Task: estimate the r2SCAN result for Al₄InTi₅ (space group P4/mmm).
Answer: occupation n_3p per Al atom 2.4 and occupied Al 3p band center relative to the Fermi level -2.96 eV

Q: What does r2SCAN give for GaMgPt (space group P6₃/mmc)?
A: The occupation n_5d per Pt atom is 9.2, the occupied Pt 5d band center relative to the Fermi level is -3.63 eV, the occupation n_4s per Ga atom is 1.4, the occupied Ga 4s band center relative to the Fermi level is -7.04 eV, the occupation n_4p per Ga atom is 2.7 and the occupied Ga 4p band center relative to the Fermi level is -3.72 eV.